Computed values

Crystal; Symmetry; Case; Functional; Remark; Result
Li3VO4·6H2O; R3, No. 146; absolute temperature 300 K; DFT (r2SCAN); -; heat-capacity-weighted anharmonic phonon linewidth as a percentage of frequency 3.0
F-43m LiAlGe(110) on P-3m1 SrMg2Bi2(0001); -; -; r²SCAN+rVV10 with HSE06 band edges; this method missed its lab check; valence-band edge of LiAlGe above that of SrMg2Bi2 -0.23 eV
Cs2TlTa6Cl18; R-3; -; r²SCAN+rVV10; -; volume 26 Å³/atom
Ge3As2Se6; R-3m, No. 166; n-type carriers; r²SCAN with spin–orbit coupling; The undoped crystal's own electrons and holes change the coefficient by 10 μV/K or more up to 10¹⁹ per cm³ at 600 K and up to 10²⁰ at 900 K, and the second set's often at heavier doping and lower temperature too. Those values, of which some even have their sign reversed, hang on the gap, and on giving electrons and holes the same relaxation time. r2SCAN usually makes a gap too narrow. HSE06 gives these bands a gap of 0.54 eV; "peak τ-scaled power factor σS²/τ at 300 K 14 ×10¹⁰ W/(m K² s); peak τ-scaled power factor σS²/τ at 600 K 45 ×10¹⁰ W/(m K² s); peak τ-scaled power factor σS²/τ at 900 K 75 ×10¹⁰ W/(m K² s)"
NiRh4ZnIn2; P4/mmm, No. 123; -; r²SCAN with spin–orbit coupling; -; "rhodium orbital moment m_orb for S ∥ c 0.019 μ_B; Ni orbital magnetic moment (spin quantization axis along [110]) 0.099 μ_B; Rh orbital magnetic moment (spin quantization axis along [110]) 0.017 μ_B"
Sr4CdZn; P4/mmm, No. 123; -; DFT (r2SCAN); -; Fermi-level density of states 0.53 per eV per atom
La3Pt2Al9; Immm; -; DFT (r2SCAN); -; "platinum electric field gradient (Vzz) -3.88 ×10²¹ V/m²; EFG asymmetry parameter η at the Pt site 0.41"
Ni2RuPt3; Cmmm, No. 65; -; DFT (r2SCAN); -; EFG asymmetry parameter η at the Ru site 0.43
Cu2HgSiTeS3; Cm, No. 8; H interstitial (H_i); hybrid DFT (HSE06); -; "ε(+/−) − Ev 0.85 eV; Ec − ε(+/−) 0.35 eV"
PtAu2Zn7; P3m1, No. 156; -; DFT (r2SCAN); -; "platinum electric field gradient (Vzz) 4.99 ×10²¹ V/m²; EFG asymmetry parameter η at the Pt site 0.00"
ferroelectric LiNbO3; R3c; -; r²SCAN with HSE06 band edges; -; "p-type doping limit above the VBM 2.31 eV; EC − EF at the n-type dopability limit 0.38 eV"
R-3m Ba3Nb2O8(0001) on R-3m Al4C3(0001); -; -; r²SCAN+rVV10; -; "separation work 0.65 J m⁻²; minimum distance across the interface d_min 1.96 Å; interface dipole (ID) -2.88 eV"
Ba2MgSi2O7; P-42_1m, No. 113; hole transport; r²SCAN with spin–orbit coupling; The holes are so heavy that they may hop rather than move in bands, which the calculation assumes; "peak τ-scaled power factor σS²/τ at 600 K 11 ×10¹⁰ W/(m K² s); peak τ-scaled power factor σS²/τ at 900 K 11 ×10¹⁰ W/(m K² s)"
Au2InTe4; I4_1/amd, No. 141; 197Au Mössbauer spectroscopy; r²SCAN+rVV10; -; "quadrupolar splitting for Au 2.21 mm/s; gold electric field gradient (Vzz) 20.8 ×10²¹ V/m²; EFG asymmetry parameter η at the Au site 0.12"
Y2VZnN; P4/mmm, No. 123; -; r²SCAN with spin–orbit coupling; -; "MCA constant 0.070 MJ/m³; MCA energy 0.041 meV per magnetic atom; anisotropy field 0.62 T; magnetic hardness parameter 1.04; theoretical limit of the magnetic energy product (BH)_max 16 kJ/m³"
LaPtSb; P6_3/mmc, No. 194; -; r²SCAN+rVV10; -; "platinum electric field gradient (Vzz) 37.2 ×10²¹ V/m²; EFG asymmetry parameter η at the Pt site 0.00"
Sc3AuCN; P-3m1, No. 164; -; DFT (r2SCAN); -; "Drude plasma frequency 2.43 eV; vF,rms 3.41 ×10⁵ m/s; ρλ 35.1 ×10⁻¹⁶ Ω m²; smallest principal plasma frequency 0.58 eV; maximum plasma frequency 2.95 eV; figure of merit ρλ along the optimal transport axis 23.9 ×10⁻¹⁶ Ω m²"
C12H16CaK2N12O16; C2/m, No. 12; Si substitutional on N (Si_N), Wyckoff position 8j (0.1, 0.27, 0.59); r²SCAN+rVV10 with HSE06 band edges; further charges may be stable; "ε(3+/+) − Ev 1.74 eV; Ec − ε(3+/+) 4.46 eV"
HfVIr; Imma, No. 74; 193Ir Mössbauer spectroscopy; DFT (r2SCAN); -; "quadrupolar splitting for Ir -1.88 mm/s; iridium electric field gradient (Vzz) -11.1 ×10²¹ V/m²; EFG asymmetry parameter η at the Ir site 0.76"
interface of In0.5Al0.5As0.875P0.125 with AlPSb (Sb fraction 0.5625) (substrate: InP(001)); -; -; HSE06 with spin–orbit coupling; the electron barrier from the first layer into the second and hole barrier from the first layer into the second missed their lab checks; conduction-band edge of AlP0.4375Sb0.5625 above that of In0.5Al0.5As0.875P0.125 0.210 eV
C15H9BrCl2O; P-1, No. 2; -; r²SCAN+rVV10 shifted to the HSE06 gap; -; V-number 7.6
LaAu2GaAl; I-4m2; -; DFT (r2SCAN); -; "gold electric field gradient (Vzz) -1.31 ×10²¹ V/m²; EFG asymmetry parameter η at the Au site 0.99"
Na3GdF7; P1, No. 1; -; DFT (r2SCAN); -; volume 14 Å³/atom
Sc3Ir2Pd; P4/mmm, No. 123; -; DFT (r2SCAN); -; "iridium electric field gradient (Vzz) 8.28 ×10²¹ V/m²; EFG asymmetry parameter η at the Ir site 0.00; magnitude of the Ir quadrupole coupling constant 163 MHz; highest ν_NQR(Ir) 81.6 MHz"